DFT results

r²SCAN+rVV10 gives NaCa3ZrSe5 [P-1] a formation energy of -1.96 eV per atom.
r²SCAN+D4 gives C10S4Cl4 [P-1] a formation energy of 0.08 eV per atom.
DFT-PBE predicts that Ta7V2O9 [P4/mmm] has a formation energy of -1.96 eV per atom.
HSEsol predicts that RbPbSb [P63mc] has a formation energy of -0.35 eV per atom.
r²SCAN+U predicts that MnCrTi2O6 [P1] has a formation energy of -2.77 eV per atom.
DFT-r2SCAN predicts that MgFeCrO4 [Cmc21] has a formation energy of -2.28 eV per atom.
r²SCAN+U gives Ni5MnO8 [C2/m] a formation energy of -1.26 eV per atom.
DFT-PBE gives CeTcSi2 [Cmcm] a formation energy of -0.64 eV per atom.
DFT-r2SCAN gives La2Ni5H8 [P31m] a formation energy of -0.36 eV per atom.
DFT-r2SCAN predicts that K6MgSi8 [R-3] has a formation energy of -0.10 eV per atom.
DFT-PBE predicts that K2Cu2SnSe4 [Ibam] has a formation energy of -0.62 eV per atom.
DFT-r2SCAN gives VRh6GaH2 [Fm-3m] a formation energy of -0.29 eV per atom.